DFT results

- Sr2YS3 (P63/mmc): r²SCAN+rVV10 calculated E_gap 0.06 eV
- rhombohedral Al4 F25 H7 Li20 (R3): DFT-r2SCAN calculated E_gap 5.61 eV
- tetragonal Cu3 In3 Ni2 Pd4 (I4/mmm): DFT-r2SCAN V/N 14.5 A^3/atom
- tetragonal Ga1 Ge2 Sb2 Te1 Ti3 (P-4m2): DFT-r2SCAN compression modulus 84 GPa
- orthorhombic Co4 Ni5 Ti1 (Cmmm): DFT-r2SCAN (remark: the magnetic order is undecided) net magnetization 0.91 μ_B/atom
- triclinic Ca1 O5 Pt1 Si1 (P-1): DFT-r2SCAN compression modulus 108 GPa
- Ca3MoRe4O20 (Cc): DFT-r2SCAN crystal density 5.20 g/cm^3, decomposition energy (negative if stable) 29 meV/atom, atomization energy per atom 5.79 eV atom⁻¹
- rhombohedral Bi12 In19 O48 Rh1 (R-3): r²SCANh V/N 14.6 A^3/atom
- NaInTe2 (I4/mcm), interstitial H: the study of a defect (r²SCAN+rVV10, against HSE06's band edges) formation energy of the defect with the Fermi level at mid-gap, under growth conditions that favour it 1.48 eV
- alpha-GaO(OH), (010) face: HSE06, as a correction to r²SCAN+rVV10 IP_HSE06 8.67 eV, EA (HSE06, most stable surface) 3.00 eV
- monoclinic Al2 Ba1 Ge2 N6 Sr1 (P2₁): DFT-HSE06 V/N 13.4 A^3/atom
- tetragonal Mg1 Se4 Zn3(110) (I-42m): DFT-r2SCAN surface energy per unit area 0.45 J/m²
- tetragonal Ca1 N1 Tl1 (P4/nmm): a learned potential, on a structure that the potential relaxed and DFT didn't V_MLIP (MLIP-relaxed geometry, not DFT-relaxed) 18.66 A^3/atom, ΔE_f with both energy and relaxation from an ML potential instead of DFT -0.423 eV atom⁻¹, MLIP energy above competing phases (MLIP-relaxed structure, no DFT relaxation) 94 meV/atom
- orthorhombic As2 S1 Se1 Si4 Zr4 (Amm2): DFT-r2SCAN E_f -0.94 eV atom⁻¹
- orthorhombic B3 Mg1 N1 (Immm): DFT-HSE06 calculated lowest direct bandgap 1.33 eV
- orthorhombic SnSe (Pnma): r²SCAN+rVV10 G 19 GPa; vs measured: shear modulus 16 GPa (α)